Simulation summary

| formula | case | method | remark | result |
|---|---|---|---|---|
| clean (100) surface of silicon with p(2×2) ordering of buckled dimers | Hf atom (in C9H24HfN3; bonded to 3 N, and to Si of the surface) of the adsorbed product of the step Hf(NEtMe)4 → Hf(NEtMe)3* + NEtMe*, adsorbate coverage of 0.85 per nm² | r²SCAN+rVV10 | the product may have lower forms | shortest Hf–N bond 2.00 Å; maximum bond distance r_max(Hf–N) 2.25 Å; hafnium–silicon bond distance to the surface 2.66 Å; vertical distance above the highest heavy atom of the adsorbate-free surface 1.7 Å |
| hydroxylated monoclinic HfO2(001), with 7.6 bridging OH per nm² | Hf atom (in C9H24HfN3; bonded to 3 N, and to 3 O of the surface) of the adsorbed product of the step O-H* + Hf(NEtMe)4 → O-Hf(NEtMe)3* + HNEtMe, coverage 0.95 per nm² | r²SCAN+rVV10 | the product may have lower forms | shortest Hf–N bond 2.07 Å; maximum bond distance r_max(Hf–N) 2.19 Å; shortest Hf(adsorbate)–O(surface) bond length 2.15 Å; maximum bond length r_max(Hf–O_surf) 2.26 Å; vertical distance above the highest heavy atom of the adsorbate-free surface 1.2 Å |
| clean amorphous InGaZnO₄ surface | Hf atom (bonded to 4 N, and to 2 O of the surface) of intact adsorbed Hf(NMe2)4, adsorbate coverage of 0.86 per nm² | r²SCAN+rVV10 | one small patch, and a learned potential made the glass; partly dissociated, with a bond stretched by over 18% | shortest Hf–N bond 2.05 Å; maximum bond distance r_max(Hf–N) 2.41 Å; shortest Hf(adsorbate)–O(surface) bond length 2.03 Å; maximum bond length r_max(Hf–O_surf) 2.27 Å; vertical distance above the highest heavy atom of the adsorbate-free surface 0.5 Å |
| hydroxylated monoclinic ZrO2(-111), with 4.5 bridging OH per nm² | Hf atom (in C6H18HfN3; bonded to 3 N, and to 2 O of the surface) of the adsorbed product of the step O-H* + Hf(NMe2)4 → O-Hf(NMe2)3* + HNMe2, coverage 0.75 per nm² | r²SCAN+rVV10 | the product may have lower forms | shortest Hf–N bond 2.07 Å; maximum bond distance r_max(Hf–N) 2.18 Å; shortest Hf(adsorbate)–O(surface) bond length 1.90 Å; maximum bond length r_max(Hf–O_surf) 2.18 Å; vertical distance above the highest heavy atom of the adsorbate-free surface 1.2 Å |
| (101̄0)-oriented AlN whose outermost Al atoms each carry one NH₂ and whose outermost N atoms each carry one H | Hf atom (in C6H18HfN3; bonded to 3 N, and to 2 N of the surface) of the adsorbed product of the step N-H* + Hf(NMe2)4 → N-Hf(NMe2)3* + HNMe2, adsorbate coverage of 1.08 per nm² | r²SCAN+rVV10 | the product may have lower forms | shortest Hf–N bond 2.04 Å; maximum bond distance r_max(Hf–N) 2.12 Å; shortest Hf(adsorbate)–N(surface) bond length 2.09 Å; maximum bond length r_max(Hf–N_surf) 2.40 Å; vertical distance above the highest heavy atom of the adsorbate-free surface 1.6 Å |
| β-Si₃N₄(0001) surface with 6.0 NH₂ and 6.0 NH groups per nm² | Hf atom (in H4HfN2; bonded to 2 N, and to 4 N of the surface) of the adsorbed product of the step N-H* + N-Hf(NH2)3* → (N)2Hf(NH2)2* + NH3 (earlier: HfCl4 binds at N-H and loses Cl as HCl, then NH3 replaces the grafted group's Cl with NH2, releasing HCl (three times)), adsorbate coverage of 0.67 per nm² | r²SCAN+rVV10 | the product may have lower forms | shortest Hf–N bond 2.07 Å; maximum bond distance r_max(Hf–N) 2.10 Å; shortest Hf(adsorbate)–N(surface) bond length 2.08 Å; maximum bond length r_max(Hf–N_surf) 2.60 Å; vertical distance above the highest heavy atom of the adsorbate-free surface 0.5 Å |
| (0001) surface of 4H-SiC with every top-layer Si atom terminated by a single OH | Hf atom (in C6H18HfN3; bonded to 3 N, and to 3 O of the surface) of the adsorbed product of the step O-H* + Hf(NMe2)4 → O-Hf(NMe2)3* + HNMe2, adsorbate coverage of 1.02 per nm² | r²SCAN+rVV10 | an idealized termination; the product may have lower forms | shortest Hf–N bond 2.07 Å; maximum bond distance r_max(Hf–N) 2.13 Å; shortest Hf(adsorbate)–O(surface) bond length 2.04 Å; maximum bond length r_max(Hf–O_surf) 2.41 Å; vertical distance above the highest heavy atom of the adsorbate-free surface 1.5 Å |
| OH-terminated α-cristobalite SiO₂(101) bearing 4.9 single Si–OH groups per square nanometer | Hf atom (in C6H18HfN3; bonded to 3 N, and to 2 O of the surface) of the adsorbed product of the step O-H* + HfCp(NMe2)3 → O-Hf(NMe2)3* + CpH, adsorbate coverage of 0.61 per nm² | r²SCAN+rVV10 | the product may have lower forms | shortest Hf–N bond 2.02 Å; maximum bond distance r_max(Hf–N) 2.12 Å; shortest Hf(adsorbate)–O(surface) bond length 1.98 Å; maximum bond length r_max(Hf–O_surf) 2.54 Å; vertical distance above the highest heavy atom of the adsorbate-free surface 1.3 Å |
| clean α-Al₂O₃(0001) | Hf atom (bonded to 4 N, and to 3 O of the surface) of intact adsorbed Hf(NEtMe)4, adsorbate coverage of 0.73 per nm² | r²SCAN+rVV10 | - | shortest Hf–N bond 2.11 Å; maximum bond distance r_max(Hf–N) 2.36 Å; hafnium–oxygen bond distance to the surface 2.38 Å; vertical distance above the highest heavy atom of the adsorbate-free surface 1.8 Å |
| pristine molybdenum (110) substrate | Hf atom (bonded to 3 N and 5 C) of intact adsorbed HfCp(NMe2)3, adsorbate coverage of 0.89 per nm² | r²SCAN+rVV10 | - | shortest Hf–N bond 2.20 Å; maximum bond distance r_max(Hf–N) 2.21 Å; shortest Hf–C bond 2.60 Å; maximum bond distance r_max(Hf–C) 2.65 Å; vertical distance above the highest heavy atom of the adsorbate-free surface 2.9 Å |
| pristine rhodium (111) substrate | Hf atom (in C6H18HfN3; bonded to 3 N, and to 3 Rh of the surface) of the adsorbed product of the step Hf(NMe2)4 → Hf(NMe2)3* + NMe2*, adsorbate coverage of 1.01 per nm² | r²SCAN+rVV10 | the product may have lower forms | shortest Hf–N bond 2.05 Å; maximum bond distance r_max(Hf–N) 2.13 Å; shortest Hf(adsorbate)–Rh(surface) bond length 2.54 Å; maximum bond length r_max(Hf–Rh_surf) 2.76 Å; vertical distance above the highest heavy atom of the adsorbate-free surface 2.2 Å |
| O-precovered Ru(0001) (0.25 ML, hcp sites, 2×2) | Hf atom (in C6H18HfN3; bonded to 3 N, and to O and 2 Ru of the surface) of the adsorbed product of the step Hf(NMe2)4 → Hf(NMe2)3* + NMe2*, adsorbate coverage of 0.99 per nm² | r²SCAN+rVV10 | the product may have lower forms | shortest Hf–N bond 2.05 Å; maximum bond distance r_max(Hf–N) 2.13 Å; hafnium–oxygen bond distance to the surface 2.12 Å; shortest Hf(adsorbate)–Ru(surface) bond length 2.74 Å; maximum bond length r_max(Hf–Ru_surf) 3.41 Å; vertical distance above the highest heavy atom of the adsorbate-free surface 1.4 Å |